Calculated properties

lithium tetrafluoroborate (LiBF₄) (I4₁/amd) was studied in PBEsol, where its calculated density equals 2.62 g/cm³. Experiment gives LiBF4 (P3121) a density of 1.967 g/cm³.
MgZr₃Fe₈ (R3m) was studied in r²SCAN, where its largest atomic magnetic moment equals 2.50 μ_B, its magnetization equals 0.96 T, its absolute spin polarisation at the Fermi level equals 8 % and its energy by which FM order is favored over the best competing order equals 23 meV per magnetic atom.
PtSbS (P2₁3) was studied in r2SCAN+rVV10, where its volume equals 20.0 Å3/atom.
Sn3S2Cl2 (R-3m) was studied in r2SCAN+rVV10, where its formation energy per atom equals -0.71 eV per atom.
Ni₂FeGe (P4/mmm) was studied in r²SCAN, where its calculated energy gap equals 0.00 eV.
NaCd₂SbTe (P3m1) (temperature: 600) was studied in self-consistent phonons (a learned potential corrected by r2SCAN, on DFT's structure as the potential relaxed it when warm), where its minimum static SCPH frequency in the supercell at 600 K with a machine-learned potential corrected to r2SCAN equals 12 1/cm, its static ω of the softest cell-doubling phonon (T = 600 K, SCPH, r²SCAN-corrected ML potential) equals 21 1/cm, its static frequency of the lowest-lying zone-centre optic mode at 600 K by SCPH with an interatomic potential corrected to the r2SCAN level equals 35 1/cm, its static frequency of the lowest zone-center optical phonon, if polar, at 600 K (SCPH, r2SCAN-corrected potential) equals 35 1/cm, its anharmonicity measure σ at 600 K from SCPH with an r2SCAN-corrected potential equals 0.46 and its vibrational free energy F_vib at T = 600 K (SCPH, r²SCAN-corrected ML potential) equals -252.6 meV per atom.
Within HSE06, CsS₂O₃ (C2) is found to have a calculated lowest direct bandgap of 5.26 eV.
NbBeSi (P6̄2m) was studied in r²SCAN, where its net magnetic moment μ equals 0.00 μ_B/atom.